{"compound": "LaBi2ScO6", "space_group": "P-1", "method": "r2SCAN+rVV10", "formation energy [eV per atom]": -2.60}